Simulation summary

G-phase Hf$_{6}$Ni$_{16}$Si$_{7}$ | DFT-r2SCAN | intraband plasma frequency: 2.04 eV | rms electron group velocity at E$_{F}$: 2.01 ×10⁵ m/s | bulk resistivity × electron mean free path: 26.5 ×10⁻¹⁶ Ω m²
AuSc$_{2}$Se [R$\bar{3}$m] | DFT-r2SCAN | intraband plasma frequency: 3.77 eV | rms electron group velocity at E$_{F}$: 4.82 ×10⁵ m/s | bulk resistivity × electron mean free path: 18.8 ×10⁻¹⁶ Ω m² | ω$_{p}$,min: 3.57 eV | maximum plasma frequency: 4.14 eV | best-axis ρλ: 16.7 ×10⁻¹⁶ Ω m²
Al$_{8}$CaMn$_{4}$ [I4/mmm] | DFT-r2SCAN | intraband plasma frequency: 1.66 eV | rms electron group velocity at E$_{F}$: 1.97 ×10⁵ m/s | bulk resistivity × electron mean free path: 38.3 ×10⁻¹⁶ Ω m² | ω$_{p}$,min: 1.60 eV | maximum plasma frequency: 1.69 eV | best-axis ρλ: 37.3 ×10⁻¹⁶ Ω m²
Mg2Ta2Ir3 [R-3m] | DFT-r2SCAN | intraband plasma frequency: 3.68 eV | rms electron group velocity at E$_{F}$: 5.43 ×10⁵ m/s | bulk resistivity × electron mean free path: 20.4 ×10⁻¹⁶ Ω m² | ω$_{p}$,min: 3.18 eV | maximum plasma frequency: 3.91 eV | best-axis ρλ: 19.1 ×10⁻¹⁶ Ω m²
RuSiSr [P4/nmm] | DFT-r2SCAN | intraband plasma frequency: 1.67 eV | rms electron group velocity at E$_{F}$: 3.22 ×10⁵ m/s | bulk resistivity × electron mean free path: 59.0 ×10⁻¹⁶ Ω m² | ω$_{p}$,min: 0.78 eV | maximum plasma frequency: 1.97 eV | best-axis ρλ: 42.8 ×10⁻¹⁶ Ω m²
NbFeSn2 [I4mm] | DFT-r2SCAN | intraband plasma frequency: 2.17 eV | rms electron group velocity at E$_{F}$: 2.47 ×10⁵ m/s | bulk resistivity × electron mean free path: 29.8 ×10⁻¹⁶ Ω m² | ω$_{p}$,min: 1.15 eV | maximum plasma frequency: 2.53 eV | best-axis ρλ: 23.1 ×10⁻¹⁶ Ω m²
LaRh [Cmcm] | DFT-r2SCAN | intraband plasma frequency: 3.03 eV | rms electron group velocity at E$_{F}$: 5.01 ×10⁵ m/s | bulk resistivity × electron mean free path: 28.8 ×10⁻¹⁶ Ω m² | ω$_{p}$,min: 2.44 eV | maximum plasma frequency: 3.64 eV | best-axis ρλ: 22.1 ×10⁻¹⁶ Ω m²
Ti3InC2 [P63/mmc] | DFT-r2SCAN | intraband plasma frequency: 3.47 eV | rms electron group velocity at E$_{F}$: 4.69 ×10⁵ m/s | bulk resistivity × electron mean free path: 19.8 ×10⁻¹⁶ Ω m² | ω$_{p}$,min: 2.03 eV | maximum plasma frequency: 4.00 eV | best-axis ρλ: 15.1 ×10⁻¹⁶ Ω m²
Al$_{2}$La$_{8}$Ru [C2/m] | DFT-r2SCAN | intraband plasma frequency: 2.29 eV | rms electron group velocity at E$_{F}$: 2.76 ×10⁵ m/s | bulk resistivity × electron mean free path: 27.7 ×10⁻¹⁶ Ω m² | ω$_{p}$,min: 2.00 eV | maximum plasma frequency: 2.68 eV | best-axis ρλ: 21.2 ×10⁻¹⁶ Ω m²
C$_{3}$In$_{3}$Ti$_{4}$Y$_{2}$ [C2/c] | DFT-r2SCAN | intraband plasma frequency: 2.42 eV | rms electron group velocity at E$_{F}$: 3.15 ×10⁵ m/s | bulk resistivity × electron mean free path: 27.6 ×10⁻¹⁶ Ω m² | ω$_{p}$,min: 1.21 eV | maximum plasma frequency: 2.91 eV | best-axis ρλ: 19.0 ×10⁻¹⁶ Ω m²
Y2Pd3Ga4Al [P-4m2] | DFT-r2SCAN | intraband plasma frequency: 5.23 eV | rms electron group velocity at E$_{F}$: 6.12 ×10⁵ m/s | bulk resistivity × electron mean free path: 11.7 ×10⁻¹⁶ Ω m² | ω$_{p}$,min: 3.22 eV | maximum plasma frequency: 5.98 eV | best-axis ρλ: 8.93 ×10⁻¹⁶ Ω m²
Bi$_{2}$P$_{2}$Pd$_{7}$Sr [C2/m] | DFT-r2SCAN | intraband plasma frequency: 3.70 eV | rms electron group velocity at E$_{F}$: 5.08 ×10⁵ m/s | bulk resistivity × electron mean free path: 19.5 ×10⁻¹⁶ Ω m² | ω$_{p}$,min: 2.78 eV | maximum plasma frequency: 4.31 eV | best-axis ρλ: 14.6 ×10⁻¹⁶ Ω m²
YPtZn [Pnma] | DFT-r2SCAN | intraband plasma frequency: 4.02 eV | rms electron group velocity at E$_{F}$: 5.01 ×10⁵ m/s | bulk resistivity × electron mean free path: 16.5 ×10⁻¹⁶ Ω m² | ω$_{p}$,min: 2.67 eV | maximum plasma frequency: 4.87 eV | best-axis ρλ: 10.8 ×10⁻¹⁶ Ω m²
Cu$_{14}$NiRh [Amm2] | DFT-r2SCAN | intraband plasma frequency: 4.85 eV | rms electron group velocity at E$_{F}$: 4.86 ×10⁵ m/s | bulk resistivity × electron mean free path: 11.1 ×10⁻¹⁶ Ω m² | ω$_{p}$,min: 4.79 eV | maximum plasma frequency: 4.88 eV | best-axis ρλ: 10.3 ×10⁻¹⁶ Ω m²
BaCu$_{5}$Ga$_{2}$ [Immm] | DFT-r2SCAN | intraband plasma frequency: 5.04 eV | rms electron group velocity at E$_{F}$: 6.13 ×10⁵ m/s | bulk resistivity × electron mean free path: 12.6 ×10⁻¹⁶ Ω m² | ω$_{p}$,min: 3.93 eV | maximum plasma frequency: 6.06 eV | best-axis ρλ: 8.68 ×10⁻¹⁶ Ω m²
Ir2Zn2B [Cmcm] | DFT-r2SCAN | intraband plasma frequency: 3.45 eV | rms electron group velocity at E$_{F}$: 4.90 ×10⁵ m/s | bulk resistivity × electron mean free path: 21.5 ×10⁻¹⁶ Ω m² | ω$_{p}$,min: 1.71 eV | maximum plasma frequency: 4.48 eV | best-axis ρλ: 12.8 ×10⁻¹⁶ Ω m²